Computed values

Calculations on 1T-HfSe2 [P-3m1] (+1.8% shear strain between [1-100] and [11-20]) with rev-vdW-DF2 yield a ΔE vs. the undeformed cell of 1.202 meV/atom and a τ<sub>shear</sub> of 0.854 GPa.
Calculations on cubic S<sub>2</sub>Ti ((110) in-plane biaxial strain of -0.75%) with DFT-PBEsol yield a ΔE vs. the undeformed cell of 0.746 meV/atom and an average in-plane normal stress (+ tensile, − compressive) of -0.868 GPa.
With rVV10, we obtain for beta-GaS [P63/mmc] (+1.12% shear strain between [1-100] and [11-20]) a ΔE vs. the undeformed cell of 0.339 meV/atom and a τ<sub>shear</sub> of 0.436 GPa.
Calculations on skippenite (Bi<sub>2</sub>Se<sub>2</sub>Te) ((0001) in-plane biaxial strain of +0.75%) with r²SCAN+D3(BJ) yield a ΔE vs. the undeformed cell of 0.855 meV/atom and an average in-plane normal stress (+ tensile, − compressive) of 0.587 GPa.